Computed values

Compound, Space group, Case, Functional, Remark, Quadrupole interaction constant eQV_zz/h for zirconium-91 [MHz], net spin within the atom's Voronoi cell [electrons]
monoclinic ZrO2, P21/c, "Mg on Zr's site next to Si on Zr's site, charge -1, spin 1/2, about C1 symmetry, nucleus: Zr with 7 O at 2.09 to 2.19 Å, 2.09 Å from the atom with the most spin", DD-PBE0 on HSE06 geometries, this charge is never the stable one, -33.8, -0.018